NiAl in Pm-3m, No. 221, complex of substitutional Cl_Ni with off-centre O_Ni, CsCl structure, 108-atom host supercell, relaxed distance 3.03 Å, ideal site distance 2.86 Å, no common host neighbors, O with 4 Al and 1 Ni neighbors; r2SCAN; shortest O-Al distance: 1.98 Å; displacement of O off the lattice site: 1.11 Å